Calculated properties

CoNi3Pd2 (space group C2/m)
functional: r2SCAN
largest atomic moment: 2.12 μB
magnetisation: 0.79 T
size of the spin polarisation at Fermi level: 70 %
lead of parallel spins over the best other order: 36 meV per magnetic atom

NaInGeSe4 (space group P1)
functional: HSE06
theoretical band gap: 1.94 eV

Ag2CuPO4 (space group P1)
functional: r2SCAN
depth of the self-trapped hole's level: 1.29 eV
hole self-trapping energy: 0.60 eV

MgCl2·2H2O(111) slab (space group C2/m)
functional: r²SCAN+rVV10
surface energy: 0.37 J/m²

Mg2Sc2O5 (space group Cmcm)
functional: r2SCAN
energy of formation: -3.41 eV per atom

CuTiO3 (space group P-1)
functional: r²SCAN+U
density: 5.01 g/cm³
energy above competing phases: 55 meV/atom

Zr2CuZn2Al (space group C2/m)
functional: r2SCAN
largest atomic moment: 0.65 μB
magnetisation: 0.25 T
size of the spin polarisation at Fermi level: 3 %
lead of parallel spins over the best other order: 33 meV per magnetic atom

Nb3C2As(10-10) slab (space group P63/mmc)
functional: r2SCAN
adsorption energy of whole H2O in r2SCAN: -0.91 eV

Cu4AgAu3(112) slab (space group I4/mmm)
functional: r2SCAN
work function: 4.67 eV

NaSr15Ir8Ta8O48 (space group R3)
functional: r2SCAN
density: 8.41 g/cm³
energy above competing phases: 13 meV/atom
cohesive energy: 6.20 eV/atom
states at Fermi level: 0.24 per eV per atom

Ni2ZnAl(110) slab (space group Fm-3m)
functional: the study of adsorption in HSE06 (starting from r²SCAN's structures)
adsorption energy of COOH by HSE06: -1.29 eV
adsorption energy of HCOO by HSE06: -1.62 eV
adsorption energy of COOH less that of HCOO by HSE06: 0.33 eV

YSbBr3 (space group P-3)
functional: r²SCAN+rVV10
energy of formation: -1.69 eV per atom

RbBa3Te3Br (space group P4/mmm)
functional: r²SCAN+rVV10
volume: 42.6 Å³ per atom

HoNi6Pt24Pb (space group P4/mmm)
functional: r2SCAN
energy of formation: -0.19 eV per atom

CsSc4GeS4 (space group R-3m)
functional: r2SCAN
density: 3.95 g/cm³
energy above competing phases: 28 meV/atom
cohesive energy: 5.07 eV/atom
states at Fermi level: 0.30 per eV per atom

Ni2Ge(210) slab (space group Pnma), no spin
functional: r2SCAN
surface energy: 1.46 J/m²